Computed values

ferroelectric LiTaO3 (R3c), Cl on O's site / DFT (r2SCAN) / Bader charge on Cl for defect charge state q = +1: -0.71 e